{"compound": "Ba8SrAg2", "space_group": "C2/m", "method": "r²SCAN", "net magnetic moment μ [Bohr magnetons per atom]": 0.14}
{"compound": "Sr3Cu2Sc2O5S2", "space_group": "I4/mmm, #139", "method": "r2SCAN shifted to the HSE06 gap", "energy at which direct absorption first reaches 1 per micrometre [eV]": 3.15, "calculated optical absorption onset relative to E_g [eV]": 0.05, "energy at which direct absorption first reaches 10 per micrometre [eV]": 4.07, "direct optical absorption coefficient α at λ = 589 nm [per μm]": 0.00, "photovoltaic efficiency limit of a 0.5 μm film from direct optical transitions [%]": 3.0}
{"compound": "Sc2PdZn16", "space_group": "R3m", "method": "r²SCAN", "ε_2^inter(0.5 eV)": 144, "ε_2^inter(0.75 eV)": 65, "ε_2^inter(1 eV)": 39, "ε_2^inter(1.25 eV)": 26, "ε_2^inter(1.5 eV)": 20, "ε_2^inter(2 eV)": 20}
{"compound": "YFe3Ge2", "space_group": "C2/m, #12", "method": "r2SCAN+SOC", "magnetocrystalline anisotropy constant [MJ/m³]": 0.30, "magnetocrystalline energy [meV per magnetic atom]": 0.060, "magnetic anisotropy field H_K [T]": 0.84, "magnetic hardness parameter": 0.68, "upper bound on (BH)_max [kJ/m³]": 164, "spin magnetization μ₀M [T]": 0.91}